When rhombohedral Al6 As7 B1 [R3m] (+0.75% biaxial strain in the (0001) plane) is calculated with PBEsol, the calculated minimum vertical band gap is 0.287 eV. We ran PBEsol on α-tungsten trioxide [P4/nmm] (+1.5% shear strain between [001] and [100]) and found that its calculated minimum vertical band gap is 0.542 eV. Measurements on unstrained WO3 (P21/c) find a smallest direct gap of 3.5 eV (direct optical gap, photoelectrochemical). We ran sX-LDA on monoclinic C2 I4 O2 Pt2 [C2/c] (+1.6% biaxial strain in the (010) plane) and found that its calculated minimum vertical band gap is 2.132 eV. We ran r2SCAN on tetragonal Ba5 Bi2 O1 Te1 [P4/mmm] and found that its calculated minimum vertical band gap is 0.791 eV.